Simulation summary

gaseous Ga(CH2SiMe3)Cl2, name: dichloro(trimethylsilylmethyl)gallium | ωB97M-V//ωB97X-D3(BJ) | Ga 4p contribution to the orbital occupied by the extra electron at the optimized anion geometry: 35 % | Ga 4s contribution to the orbital occupied by the extra electron at the optimized anion geometry: 27 % | Cl 3p contribution to the orbital occupied by the extra electron at the optimized anion geometry: 16 % | C 2p contribution to the orbital occupied by the extra electron at the optimized anion geometry: 10 % | excess-electron MO fraction outside the free atoms' occupied AO shells (optimized anion): 6 % | r_rms of the extra electron's orbital in the relaxed anion: 2.1 Å
gaseous Ga(NMe2)3, name: tris(dimethylamido)gallium | ωB97M-V//ωB97X-D3(BJ) | Ga 4p contribution to the orbital occupied by the extra electron at the optimized anion geometry: 38 % | N 2p contribution to the orbital occupied by the extra electron at the optimized anion geometry: 23 % | Ga 4s contribution to the orbital occupied by the extra electron at the optimized anion geometry: 21 % | H 1s contribution to the orbital occupied by the extra electron at the optimized anion geometry: 5 % | excess-electron MO fraction outside the free atoms' occupied AO shells (optimized anion): 7 % | r_rms of the extra electron's orbital in the relaxed anion: 2.3 Å